Crystal & Symmetry & Case & Functional & Remark & Result \\
\hline
Ru(0001), with a quarter layer of O in hcp hollows (2×2) & - & surface Ru atom (bonded to O and 9 Ru, and to Cl of the adsorbate; 1.1 Å below the adsorbate-free surface's top heavy atom; one of 2 alike) beside reacted WOCl4 (split into Cl3OW (on O and Ru) and Cl (on Ru)), coverage 0.99 per nm² & r2SCAN on r2SCAN+rVV10 geometries & other products may be lower & ground-state Bader charge of Ru 0.31 e; Bader charge on Ru in the core-hole state, including the charge of the hole -0.01 e; initial-state ΔBE(Ru 3d5/2) range across like atoms (max − min) 0.05 eV \\
intermetallic SrGa2 & P6/mmm & - & RPBE + Boltzmann transport with electron-phonon scattering & the same calculation in r2SCAN missed its lab check & electron-phonon resistivity at 295 K along [100] 28.3 μΩ cm; ρph along the c axis at 295 K 59.6 μΩ cm; phonon-limited electrical resistivity at 295 K from the direction-averaged conductivity 34.4 μΩ cm; phonon-limited electron mean free path at 295 K, calculated as ρλ divided by the phonon-limited resistivity 6.21 nm \\
gaseous ZrCl2Br⁻ & - & singlet, anion of: bromodichlorozirconium & B2GP-PLYP-D3(BJ)//ωB97X-D3(BJ) & a ground state's spin is unsure & Eel(S = 1) − Eel(S = 0) 0.01 eV \\
gaseous GeBr & - & name: bromogermylidyne radical & r2SCAN-D4//ωB97X-D3(BJ) & not checked against measurements & vertical ionization energy 7.49 eV; first adiabatic ionization energy 7.40 eV; vertical EA 1.32 eV; EA_adiab 1.47 eV; vertical photodetachment energy of the anion 1.61 eV \\
amorphous TiO2 with 4.1×10¹⁴ OH/cm² & - & reaction O-H* + HfCl4 → O-HfCl3* + HCl at a full inhibitor layer of acetylacetone (enol) (bound by Hacac + OH* → C5H7O2* + H2O; 2.0 per nm²), less one molecule per cell,, 1.46 nm² supercell, gas pressure 10 Pa & transition-state theory on HSE06-D3(BJ)//r2SCAN+rVV10 & not checked against measurements; one patch of a glass that a learned potential made; with estimated vibrations & Arrhenius activation energy for reaction from the adsorbed state (250 °C) 0.84 eV; lg(k/s⁻¹) for the reaction starting from the adsorbed state, 250 °C 5.0; log10 of the reverse rate constant in s⁻¹ at 250 °C 6.9; kB T² d ln k_des/dT for the gaseous product at 250 °C 0.39 eV; base-10 logarithm of the product desorption rate constant in s⁻¹ at 250 °C 12.0; log10 of the fraction of impinging molecules that react at 250 °C 0.0 \\
the gas-phase dissociation GaMe2(OPh) → GaMe2 + OPh & - & - & r2SCAN-D4//ωB97X-D3(BJ) & not checked against measurements & ΔE_diss(0 K) 3.30 eV \\
3C-SiC & F-43m & Be(C), 1×10²⁰ cm⁻³ defects in the +4 charge state, Be displaced on relaxation into an interstitial–vacancy-like pair, without phonon–carrier scattering & PBEsol (partly with r2SCAN force constants) + T-matrix and Boltzmann transport & the same calculation in r2SCAN missed its lab check on dopants that give free carriers; the defect's scattering is probably a little low; from a small supercell, whose images affect the defect strongly & mode-averaged phonon-defect scattering rate at 2 THz with only the interatomic force constants (IFCs) perturbed 0.39 ns⁻¹; mode-averaged phonon-defect scattering rate at 3 THz with only the interatomic force constants (IFCs) perturbed 2.6 ns⁻¹; mode-averaged phonon-defect scattering rate at 4 THz with only the interatomic force constants (IFCs) perturbed 14 ns⁻¹; mode-averaged phonon-defect scattering rate at 6 THz with only the interatomic force constants (IFCs) perturbed 280 ns⁻¹; mode-averaged phonon-defect scattering rate at 8 THz with only the interatomic force constants (IFCs) perturbed 140 ns⁻¹; mode-averaged phonon-defect scattering rate at 12 THz with only the interatomic force constants (IFCs) perturbed 160 ns⁻¹ \\
Al(CH2CHCH2)(C2H5)* dissociation into Al(CH2CHCH2)* and C2H5* on the Al/Ni-terminated NiAl(110) surface & - & - & r2SCAN+rVV10//rev-vdW-DF2 & the same calculation in rev-vdW-DF2 missed its lab check & activation barrier relative to the adsorbed reactant 0.91 eV \\
gas-phase dissociative electron attachment e⁻ + AlMe(iPr) → AlMe + iPr⁻ & - & - & r2SCAN-D4//ωB97X-D3(BJ) & not checked against measurements & reaction threshold energy from thermochemistry at 0 K 1.91 eV \\
cyclo[CCHCHCHCH] adsorbed on Si-terminated C54-TiSi2(111) precovered with 8.8 Si per nm² & - & 1.36 nm² of surface per periodic cell & rev-vdW-DF2 & - & sum of net atomic Bader charges over the adsorbate -1.21 e; work function change upon adsorption, ΔΦ -0.29 eV; maximum harmonic vibrational wavenumber of the adsorbate 3133 cm-1 \\
H2O_ads → OH_ads + H_ads on aluminum-terminated RuAl(100) & - & - & optB88-vdW//rev-vdW-DF2 & not checked against measurements & reaction energy with each species adsorbed separately -1.12 eV \\
F-terminated m-HfO2(-111) (18.3 F nm⁻²) & - & F atom (bonded to 2 Hf of the surface) of reacted F2 (split into 2 × F (on Hf)), 0.76 nm⁻² coverage & r2SCAN on r2SCAN+rVV10 geometries & the surface is metastable, as it has a lower form; other products may be lower & ground-state Bader charge of F -0.72 e; Bader charge on F in the core-hole state, including the charge of the hole 0.00 e; increase in the adsorbate's Bader electron population with the core hole (an overestimate of the charge transfer) 0.30 \\
beta-Si3N4 & P63/m & Sb on Si's site, in its lowest form at each charge & hybrid DFT (HSE06) & not checked against measurements & ΔV_rel (q = +1, EF = EV) 9.6 Å^3; trace of the relaxation volume tensor for q = +1, EF at the CBM 11.9 Å^3; change in formation energy per unit tensile biaxial strain in the (001) plane for charge state +1 with the Fermi level at the valence band maximum -239 meV/%; minimum ∂E_form/∂ε over orientations, uniaxial tension along [100] with lateral relaxation, charge state +1, Fermi level at Ev -82 meV/%; formation energy change per unit tensile strain under [100] uniaxial stress, highest value over orientations, q = +1, EF at the valence band maximum -60 meV/% \\
ZrO2 in the tetragonal P42/nmc structure with Gd replacing 18.8% of the cations, charge-balanced by vacancies on 4.69% of the O sites & - & zero external stress, random alloy modelled by one Zr26Gd6O61 SQS & r2SCAN+rVV10 & not checked against measurements; the tetragonal cell is distorted, and is tetragonal only on average; nearer to cubic than to tetragonal & Hill bulk modulus, BH 181 GPa; Hill shear modulus, GH 59 GPa \\
diamond cubic Si & - & Al(Si)-Au(Si) pair, spin-polarized, total moment 1 μB at charge state -1 and 0 μB at charge state -2 & hybrid DFT (HSE06) & such values missed their lab check & Franck–Condon relaxation energy in charge state -1 after a vertical transition from charge state -2 0.14 eV; Huang–Rhys factor S for relaxation in charge state -1 from the geometry of charge state -2 9.1; effective harmonic phonon energy of the q = -1 potential energy curve in the -1/-2 configuration coordinate diagram 15 meV; Franck–Condon relaxation energy in charge state -2 after a vertical transition from charge state -1 0.14 eV; Huang–Rhys factor S for relaxation in charge state -2 from the geometry of charge state -1 9.1; effective harmonic phonon energy of the q = -2 potential energy curve in the -1/-2 configuration coordinate diagram 15 meV \\
Ru(0001) (bare) versus SiOCH, represented by methylated amorphous SiO2 with 2.8 Si–CH3 and 1.4 OH per nm² & - & initial uptake of (benzene)(1,3-cyclohexadiene)ruthenium after the inhibitor acetylacetone (enol) (100 Pa; a full layer wherever it stays), under 10 Pa of precursor & transition-state theory on r2SCAN+rVV10 (no better than guessing on published processes) & this method missed its lab check on sticking probabilities; first steps on ideal surfaces, not a film's selectivity; one patch of a glass that a learned potential made; the limits are for a further step that takes 1 s or no time; the slab may have a lower form; this approach missed its lab check on selectivity; uptake on Ru(0001) may be too high; uptake on SiOCH may be too low & lower limit of log10 of the uptake-rate ratio Ru(0001)/SiOCH at 150 °C 2.1; lower limit of log10 of the uptake-rate ratio Ru(0001)/SiOCH at 250 °C 1.9; lower limit of log10 of the uptake-rate ratio Ru(0001)/SiOCH at 350 °C 1.8; upper estimate of log10 of the uptake rate on Ru(0001) relative to SiOCH at 150 °C 4.6; upper estimate of log10 of the uptake rate on Ru(0001) relative to SiOCH at 250 °C 6.4; upper estimate of log10 of the uptake rate on Ru(0001) relative to SiOCH at 350 °C 7.8 \\
interstitial C in the subsurface of Si-terminated CoSi2(111) & - & energetically most favourable site 2.58–5.16 Å into the slab, at 2.0 C atoms per square nanometre & BEEF-vdW on rescaled rev-vdW-DF2 geometries & the same calculation in rev-vdW-DF2 missed its lab check on pure metals; the thin clean slab is slightly more stable with its upper planes slid; a whole plane shifted sideways, so it may depend on the slab's size; metastable, as a structure with a displaced host atom lies lower & reaction energy for CH4(g) → C(absorbed) + 2 H2(g) (negative if exothermic) 3.91 eV; energy with respect to surface-adsorbed C 0.64 eV \\
amorphous indium gallium oxide with an atomic In:Ga ratio of 2:1 & - & O atom (neighbours Ga at 1.88 Å (which has 5 O), Ga at 2.04 Å (5 O), In at 2.15 Å (6 O); 2.49 Å from the defect) at an O vacancy (charge 0; the missing O was bonded to 1 In and 2 Ga; nearest metals Ga at 2.0 Å, In at 2.1 Å, Ga at 2.3 Å, In at 2.4 Å and In at 3.2 Å) & DFT (r2SCAN) & not checked against measurements; a learned potential made the glass; with the core hole its sign may differ & initial-state ΔBE(O 1s) vs. the O mean in the defect-free film 0.32 eV; defect-induced initial-state shift in the O 1s binding energy of the same atom 0.45 eV \\
Mn substituting for Al at the (112)[1-10] symmetric tilt grain boundary in θ-CuAl2 & - & substituting on the most compressed Al site, one solute atom per 0.83 nm² & DFT (r2SCAN) & not checked against measurements & energy of the segregated solute minus that of the solute on a substitutional site in bulk CuAl2 -0.18 eV \\
isolated neutral H–Pd diatomic system & - & lowest electronic state found, unrestricted calculation & scalar-relativistic r2SCAN & - & net number of unpaired spins at a separation of 0.25 Å 1; net number of unpaired spins at a separation of 0.3 Å 1; net number of unpaired spins at a separation of 0.35 Å 1; net number of unpaired spins at a separation of 0.4 Å 1; net number of unpaired spins at a separation of 0.45 Å 1; net number of unpaired spins at a separation of 0.5 Å 1 \\
clean W(110) surface & - & HfCl4 adsorbed on a full inhibitor layer of 1-hexyne (bound by BuCCH → C6H9* + ½ H2; 5.4 per nm²), cell footprint 1.48 nm² & transition-state theory on r2SCAN+rVV10 & not checked against measurements; with estimated vibrations & log10 k_des (k_des in s⁻¹) for desorption of the intact molecule at 150 °C 12.5 \\
AlSb & F-43m & Fe on Al's site & r2SCAN+rVV10 with HSE06 band edges & such peaks were too low in GaN; this method missed its lab check on levels & PL peak position for radiative electron capture by the 0 charge state 0.88 eV \\
distorted cubic TaN(100) without adsorbates & - & N atom (in C2H6N; bonded to 2 C, and to Ta of the surface) of reacted SiMe3(NMe2) (split into C3H9Si (on N) and C2H6N (on Ta)), 0.65 nm⁻² coverage & RPBE ΔSCF on r2SCAN+rVV10 geometries & not checked against measurements; the thin slab distorts; the surface is metastable, as it has a lower form; the slab is probably too thin, so it may be 0.4 eV off; other products may be lower & N 1s binding energy plus the adsorbate-free surface's work function, minus the 1s binding energy of N bonded to 2 C and one Si in gas-phase Me3SiNMe2 -2.40 eV \\
the first intermediate in the aqueous cleavage of the Si-N bond of Si(SiH3)2(NH2)-NHSiH3 (a cluster model of silicon-rich nitride) by acid hydrolysis with H3O⁺ & - & 3 further explicit waters, etchant at 1 mol/L, associative path; at this point: adduct & ωB97M-V/SMD//B3LYP-D4 & - & Si–N(leaving group) Wiberg bond index 0.77; IAO atomic charge at the Si centre 0.94 e; IAO charge on the leaving N -1.14 e; WBI(Si–O, new bond) 0.54 \\